According to r2SCAN meta-GGA, silicon dissolved at low concentration in Y5Ru2 (C2/c, #15) (remark: it replaces Ru) has a solution energy E_sol at solute saturation of 0.49 eV and a change in volume on solute incorporation of 5.7 Å³ per solute atom.
According to r2SCAN meta-GGA, a random alloy of Sn0.25Ir0.75O2 (P42/mnm) (remark: Its Ir was calculated without spin, though such an ion may have a moment. In our three tests the state with spin was the lower, so these values may be a wrong state's) has a mean Sn–O NN distance of 2.05 Å and a mean Ir–O NN distance of 1.99 Å.
At the r2SCAN meta-GGA level, the (001) surface of W2C (Pbcn) (ending in W over W) shows a vacuum work function of 4.70 eV. As measured, W2C (phase not stated) has a work function of 4.58 eV (Richardson constant 190 A/cm2K2).
According to DD-RSH-CAM, a substitutional In impurity at the Cd site in Cd4ZnTe5 (R3m, #160) (Wyckoff position 3a (0, 0, 0.2)) has a donor level (0/+) above Ev of 1.97 eV and a donor level (0/+) below Ec of 0.01 eV.